DFT results

crystal; symmetry; system; theory; remark; result; experiment
cubic CsLiMoS4; F-43m, No. 216; -; vdW-DF-cx; -; harmonic mean of the directional hole effective masses 1.264 m0; -
trigonal Hg3SO6; P3_121, No. 152; -; rev-vdW-DF2; -; harmonic mean of the directional hole effective masses 1.630 m0; -
trigonal ordered Mg0.25Cd0.5Zn0.25S; P3m1, No. 156; -; DFT (PBEsol); -; "harmonic mean of the directional hole effective masses 0.443 m0; G_VRH 19.48 GPa; Young's modulus (Voigt–Reuss–Hill average) 52.97 GPa; single-crystal elastic constant C11 88.22 GPa; single-crystal elastic constant C12 50.66 GPa"; -
rock-salt lead monotelluride; Fm-3m, No. 225; -; DFT (PBE); -; harmonic mean of the directional hole effective masses 0.127 m0; hole mass = 0.2 m_e (halite, 300 K)
GeSc2Se2Te2; Imm2; -; DFT (r2SCAN); -; harmonic mean of the directional hole effective masses 0.536 m0; -
monoclinic ordered Cd2P3I0.5Cl0.5; C2, No. 5; +1.6% biaxial strain in the (010) plane, other dimensions held; GLLB-SC; -; harmonic mean of the directional hole effective masses 0.582 m0; -
monoclinic ordered WS0.5Se1.5; C2/m, No. 12; +4.5% shear strain between [010] and [100]; SCAN; -; harmonic mean of the directional hole effective masses 0.837 m0; -
Ca4Al2TaNbO12; I4/mmm; -; DFT (LDA); doubtful; harmonic mean of the directional hole effective masses 1.320 m0; -
trigonal ordered In0.25Ga0.75Te0.25Se0.75; P3m1, No. 156; -2.4% biaxial strain in the (0001) plane; DFT (LDA); -; harmonic mean of the directional hole effective masses 0.343 m0; -
orthorhombic ordered YTa0.5Nb0.5O4; Pnc2, No. 30; -; DFT (PBEsol); -; harmonic mean of the directional hole effective masses 2.919 m0; -
orthorhombic Li2Cu2NCl; Immm, No. 71; -; DFT (PBE); -; harmonic mean of the directional hole effective masses 1.477 m0; -
rhombohedral ScAl2InO6; R3, No. 146; -; DFT (PBEsol); doubtful; harmonic mean of the directional hole effective masses 4.762 m0; -
tetragonal ordered CuIn0.5Al0.5Te2; I-4, No. 82; -1.2% uniaxial strain along [110]; DFT (PBEsol); -; "harmonic mean of the directional hole effective masses 0.142 m0; E_strained − E_unstrained 0.856 meV atom⁻¹; uniaxial stress (+ tensile, − compressive) -0.777 GPa"; -
trigonal ordered Cd0.75Zn0.25Se; P3m1, No. 156; -0.75% biaxial strain in the (0001) plane; PBE+D3(BJ); -; harmonic mean of the directional hole effective masses 0.203 m0; -
rhombohedral Ba2LaTaO6; R-3, No. 148; +3% biaxial strain in the (0001) plane; DFT (r2SCAN); doubtful; harmonic mean of the directional hole effective masses 2.620 m0; -
tetragonal ScHf2TaO8; I-4, No. 82; +1% biaxial strain in the (001) plane; rSCAN; doubtful; harmonic mean of the directional hole effective masses 1.824 m0; -